compound  case  functional  remark  result
loss of one H atom from adsorbed CH$_{3}$CH(CH$_{3}$)OH to the Mo(110) surface, leaving CH$_{3}$C(CH$_{3}$)OH* and H*, at a CH$_{2}$CHCHCH$_{2}$ precoverage of 1.8 per nm²  1.12 nm² cell  r²SCAN+rVV10//rev-vdW-DF2  the same calculation in rev-vdW-DF2 missed its lab check on clean surfaces' barriers; the layer has a lower arrangement that the search missed; any barrier to entering the layer is left out  transition-state level on the energy profile, with the gas-phase reactant as zero 0.05 eV
N$_{2}$H$_{4}$* dissociation to 2 NH$_{2}$* on Ru(10-15) pre-covered with 8.9 O atoms/nm²  1.35 nm² cell  optB88-vdW//rev-vdW-DF2  the same calculation in rev-vdW-DF2 missed its lab check on clean surfaces' barriers; the layer rearranges into a higher form than its reference, and a lower one may exist; the search may have missed a lower arrangement of the layer; any barrier to entering the layer is left out  transition-state level on the energy profile, with the gas-phase reactant as zero -1.39 eV
the reaction Al(CH3)2Cl* → Al(CH3)2* + Cl* on Al-terminated γ-TiAl(110) precovered with 6.6 I per nm²  1.37 nm² cell  rev-vdW-DF2  this method missed its lab check on clean surfaces' barriers; the surface itself rearranges; the layer rearranges into a higher form than its reference, and a lower one may exist; may include a further rebuilding of the surface; any barrier to entering the layer is left out  transition-state level on the energy profile, with the gas-phase reactant as zero -0.18 eV
reaction Ti(N(CH3)2)3(Cp)* → Ti(N(CH3)2)2(Cp)* + N(CH3)2* on Si-terminated C54-TiSi2(111) precovered with 17.6 Ti per nm²  1.82 nm² cell  r²SCAN+rVV10//rev-vdW-DF2  the same calculation in rev-vdW-DF2 missed its lab check on clean surfaces' barriers; the surface itself rearranges  transition-state level on the energy profile, with the gas-phase reactant as zero -3.14 eV
HCOOH* → HCOO* + H* on acac-precovered Ir(211) (1.6 acac/nm²)  1.82 nm² cell, acac: acetylacetonate  rev-vdW-DF2  this method missed its lab check on clean surfaces' barriers; the layer has a lower arrangement that the search missed; counts from the reactant's rearranged layer; the top may be too high, as its layer is in a higher form than the reactant's; the search may have missed a lower arrangement of the layer; any barrier to entering the layer is left out  transition-state level on the energy profile, with the gas-phase reactant as zero -0.68 eV
SiH$_{2}$I$_{2}$(ads) → SiHI$_{2}$(ads) + H(ads) on MoSi$_{2}$(112) (tetragonal, Si termination, Cl precoverage 8.1 nm⁻²)  1.24 nm² cell  r²SCAN+rVV10//rev-vdW-DF2  the same calculation in rev-vdW-DF2 missed its lab check on clean surfaces' barriers; the layer has a lower arrangement that the search missed; the surface itself rearranges; the layer rearranges into a higher form than its reference, and a lower one may exist; may include a further rebuilding of the surface  transition-state level on the energy profile, with the gas-phase reactant as zero 1.90 eV
reaction Ni(CO)4* → Ni(CO)3* + CO* on Ni-terminated δ-Ni2Si(100) (axes b < a < c) precovered with 7.6 H per nm²  1.05 nm² cell  r²SCAN+rVV10//rev-vdW-DF2  the same calculation in rev-vdW-DF2 missed its lab check on clean surfaces' barriers; the barrier may be too high, as the path starts above the reactants' lowest state; the layer rearranges into a higher form than its reference, and a lower one may exist  transition-state level on the energy profile, with the gas-phase reactant as zero -1.59 eV
reaction Si$_{2}$H$_{6}$* → SiH$_{3}$SiH$_{2}$* + H* on Si-terminated CoSi$_{2}$(111) precovered with 2.7 (Cp) per nm²  1.49 nm² cell  RPBE//rev-vdW-DF2  the barrier may be far too high, as the path may not begin at the reactant's lowest pose; the layer rearranges into a higher form than its reference, and a lower one may exist; the search may have missed a lower arrangement of the layer; DFT didn't follow the whole path  transition-state level on the energy profile, with the gas-phase reactant as zero 0.93 eV
Si$_{2}$H$_{6}$* → SiH$_{3}$SiH$_{2}$* + H* over Si-terminated tetragonal WSi$_{2}$(112) in the presence of 9.6 CO per nm²  1.24 nm² cell  r²SCAN+rVV10//rev-vdW-DF2  the same calculation in rev-vdW-DF2 missed its lab check on clean surfaces' barriers; the layer has a lower arrangement that the search missed; the surface itself rearranges; counts from the reactant's rearranged layer; the search may have missed a lower arrangement of the layer; may include a further rebuilding of the surface; the layer is metastable; the top lies below the separated reactants or products  transition-state level on the energy profile, with the gas-phase reactant as zero 0.64 eV; E$_{TS}$(covered) − E$_{TS}$(clean), both relative to the gas phase 0.72 eV
reaction RuO$_{4}$* → RuO$_{3}$* + O* on Ru/Si-terminated CsCl-type RuSi(110) with 4.1 N(CH$_{3}$)$_{2}$ per nm² preadsorbed  0.97 nm² cell  r²SCAN+rVV10//rev-vdW-DF2  the same calculation in rev-vdW-DF2 missed its lab check on clean surfaces' barriers; the surface itself rearranges; the layer rearranges into a higher form than its reference, and a lower one may exist; only an estimate, as no saddle converged  transition-state level on the energy profile, with the gas-phase reactant as zero -3.88 eV; E$_{TS}$(covered) − E$_{TS}$(clean), both relative to the gas phase 0.66 eV
reaction NbH3Cp2* → NbH2Cp2* + H* on Si-terminated NbSi2(10-12) precovered with 4.9 I per nm²  2.05 nm² cell  RPBE//rev-vdW-DF2  the surface itself rearranges; any barrier to entering the layer is left out  transition-state level on the energy profile, with the gas-phase reactant as zero 1.36 eV
dissociation of adsorbed SiHCl$_{3}$ into adsorbed SiCl$_{3}$ and H on the Cl-covered, Si-terminated NiSi$_{2}$(111) surface (8.7 Cl nm⁻²)  1.15 nm² cell  RPBE//rev-vdW-DF2  the barrier may be too high, as the path starts above the reactants' lowest state; the surface itself rearranges; the layer rearranges into a higher form than its reference, and a lower one may exist  transition-state level on the energy profile, with the gas-phase reactant as zero 3.83 eV